First-principles data

Mg3Zr4 in I4/mmm, (001) face, 16.9 Å thick film / EAM (force field) / surface energy γ: 0.50 J m-2
Ta6W5Ru in Immm, (001) face, 6.8 Å thick film / DFT-r2SCAN / surface energy γ: 3.38 J m-2
NaAlSi in P4/nmm, (100) face, 8.2 Å thick film / r2SCAN+D3(BJ) (remark: doubtful: it includes the strain energy of another functional's geometry) / surface energy γ: 0.85 J m-2
NiAu8 in I4/mmm, (001) face, 8.0 Å thick film / mBEEF (remark: doubtful: it includes the strain energy of another functional's geometry) / surface energy γ: 1.00 J m-2
In2AlAs2Sb in I-4m2, (100) face, 8.6 Å thick film / PET-OMat-S (machine-learned potential) / surface energy γ: 0.44 J m-2
MoPt2Ag in P4/mmm, (110) face, 7.9 Å thick film / DFT-HSE06 (remark: doubtful: it includes the strain energy of another functional's geometry) / surface energy γ: 2.11 J m-2
SrCu3 in R-3m, (11-20) surface, 6.2 Å film / DFT-HSE06 (remark: doubtful: it includes the strain energy of another functional's geometry) / surface energy γ: 0.87 J m-2
KCuH2 in C2/m, (110) face, 4.2 Å thick film / HISS (remark: doubtful: it includes the strain energy of another functional's geometry) / surface energy γ: 0.34 J m-2
Y4Ag3Zn in P4/mmm, (110) surface, 12.6 Å film / HISS (remark: doubtful: it includes the strain energy of another functional's geometry) / surface energy γ: 1.12 J m-2
ordered GaP0.5As0.5 in P21/m, (010) face, 9.8 Å thick film / DFT-PBEsol / surface energy γ: 0.82 J m-2
PuRu in Pm-3m, (110) face, 11.7 Å thick film / DFT (LDA) (remark: doubtful: it includes the strain energy of another functional's geometry) / surface energy γ: 1.47 J m-2
ScCo2BSi in I4mm, (100) surface, 7.2 Å film / vdW-DF2 (remark: doubtful: it includes the strain energy of another functional's geometry) / surface energy γ: 2.10 J m-2
Sc5SiSe4 in I4/m, (100) face, 17.1 Å thick film / PET-OMAD-S (machine-learned potential) / surface energy γ: 0.98 J m-2
MnCu4In in P63mc, (10-10) face, 12.7 Å thick film / DFT-r2SCAN / surface energy γ: 1.43 J m-2
ilmenite NiTiO3 in R-3, (11-20) surface, 7.5 Å film / r2SCAN+rVV10 (remark: not the ground state; doubtful: it includes the strain energy of another functional's geometry) / surface energy γ: 1.81 J m-2
BaGa2Ge2 in Cmcm, (100) face, 8.8 Å thick film / optB88-vdW (remark: doubtful: it includes the strain energy of another functional's geometry) / surface energy γ: 0.69 J m-2